Compound, Case, Theory, Remark, Result
a-InGaZnO (In:Ga:Zn = 4:1:1), "O atom (neighbours Ga at 1.96 Å (which has 4 O), Zn at 2.01 Å (4 O), In at 2.05 Å (4 O); 1.81 Å from the defect) at an O vacancy (charge +2; the missing O was bonded to 3 In and 1 Ga; nearest metals Ga at 1.6 Å, In at 2.1 Å, In at 2.5 Å, In at 2.8 Å and In at 3.3 Å), broadened by 1 eV, energy scale aligned to the experimental peak of ZnO", LAK with a full core hole on r2SCAN geometries, not checked against measurements; a learned potential made the glass, cross section at the 1st of 4 maxima in the O K-edge NEXAFS spectrum 1.03 Mb; oxygen K-edge photoabsorption cross section at peak 2 of 4 0.67 Mb; oxygen K-edge X-ray absorption cross section at peak 3 of 4 0.46 Mb; O K-edge XAS peak cross-section (peak 4 of 4) 0.53 Mb
am-In2O3, "O atom (neighbours In at 2.04 Å (which has 5 O), In at 2.24 Å (5 O), In at 2.26 Å (6 O), In at 2.29 Å (7 O); 2.7 Å from the defect) at an O vacancy (charge 0; the missing O was bonded to 4 In; nearest metals In at 1.6 Å, In at 1.8 Å, In at 2.4 Å, In at 2.5 Å and In at 3.7 Å), broadened by 1 eV, energy scale aligned to the experimental peak of ZnO", LAK with a full core hole on r2SCAN geometries, not checked against measurements; a learned potential made the glass, cross section at the 1st of 4 maxima in the O K-edge NEXAFS spectrum 0.96 Mb; oxygen K-edge photoabsorption cross section at peak 2 of 4 0.66 Mb; oxygen K-edge X-ray absorption cross section at peak 3 of 4 0.61 Mb; O K-edge XAS peak cross-section (peak 4 of 4) 0.42 Mb
a-InGaZnO (In:Ga:Zn = 4:2:3), "O atom (of a hydroxyl; neighbours In at 2.23 Å (which has 5 O), In at 2.26 Å (6 O), In at 2.31 Å (5 O); H at 0.995 Å; 1.0 Å from the defect) at interstitial H (charge +1; as a hydroxyl; nearest metals In at 2.6 Å, In at 2.6 Å, In at 2.7 Å, Ga at 2.8 Å and In at 3.0 Å), broadened by 1 eV, energy scale aligned to the experimental peak of ZnO", LAK with a full core hole on r2SCAN geometries, not checked against measurements; a learned potential made the glass, cross section at the 1st of 3 maxima in the O K-edge NEXAFS spectrum 0.88 Mb; oxygen K-edge photoabsorption cross section at peak 2 of 3 1.25 Mb; oxygen K-edge X-ray absorption cross section at peak 3 of 3 0.37 Mb
a-InGaZnO (In:Ga:Zn = 10:1:1), "O atom (neighbours In at 2.09 Å (which has 5 O), In at 2.13 Å (4 O), Zn at 2.17 Å (4 O), In at 2.39 Å (5 O); 1.39 Å from the defect) at an O vacancy (charge +2; the missing O was bonded to 4 In; nearest metals In at 2.1 Å, In at 2.4 Å, In at 2.6 Å, In at 2.6 Å and Zn at 3.4 Å), broadened by 1 eV, energy scale aligned to the experimental peak of ZnO", r2SCAN with half a core hole, not checked against measurements; a learned potential made the glass, cross section at the 1st of 2 maxima in the O K-edge NEXAFS spectrum 1.22 Mb; oxygen K-edge photoabsorption cross section at peak 2 of 2 0.92 Mb
amorphous In-Ga-Zn oxide (In:Ga:Zn = 1:1:2), "O atom (neighbours Ga at 1.83 Å (which has 4 O), Zn at 1.94 Å (4 O), Zn at 1.94 Å (5 O)), defect-free, quenched sample 4, 1 eV broadening, energy scale calibrated to ZnO's measured peak", LAK with a full core hole on r2SCAN geometries, not checked against measurements; a learned potential made the glass, cross section at the 1st of 4 maxima in the O K-edge NEXAFS spectrum 0.99 Mb; oxygen K-edge photoabsorption cross section at peak 2 of 4 1.00 Mb; oxygen K-edge X-ray absorption cross section at peak 3 of 4 0.79 Mb; O K-edge XAS peak cross-section (peak 4 of 4) 0.40 Mb
amorphous In-Ga-Zn oxide (In:Ga:Zn = 3:1:1), "O atom (neighbours In at 2.06 Å (which has 7 O), In at 2.09 Å (6 O), In at 2.15 Å (5 O)), defect-free, quenched sample 1, 1 eV broadening, energy scale calibrated to ZnO's measured peak", r2SCAN with a full core hole, not checked against measurements; a learned potential made the glass, cross section at the 1st of 3 maxima in the O K-edge NEXAFS spectrum 0.99 Mb; oxygen K-edge photoabsorption cross section at peak 2 of 3 0.66 Mb; oxygen K-edge X-ray absorption cross section at peak 3 of 3 0.72 Mb
amorphous InGaZnO4 with a low mass density of 5.53 g cm⁻³, "O atom (neighbours Ga at 1.90 Å (which has 4 O), Ga at 1.94 Å (5 O), Zn at 1.99 Å (4 O), In at 2.24 Å (6 O)), defect-free quenched configuration #1, spectral broadening 1 eV, measured ZnO peak used as the energy calibration standard", LAK with a full core hole on r2SCAN geometries, not checked against measurements; a learned potential made the glass, σ_abs at the only O K-edge peak 1.05 Mb
a-InGaZnO (In:Ga:Zn = 1:2:1), "O atom (of a hydroxyl; neighbours In at 2.21 Å (which has 6 O), In at 2.25 Å (5 O); H at 0.977 Å; 0.98 Å from the defect) at interstitial H (charge +1; as a hydroxyl; nearest metals Ga at 2.4 Å, In at 2.6 Å, In at 2.7 Å, In at 2.9 Å and In at 3.0 Å), broadened by 1 eV, energy scale aligned to the experimental peak of ZnO", LAK with a full core hole on r2SCAN geometries, not checked against measurements; a learned potential made the glass, cross section at the 1st of 2 maxima in the O K-edge NEXAFS spectrum 1.08 Mb; oxygen K-edge photoabsorption cross section at peak 2 of 2 1.00 Mb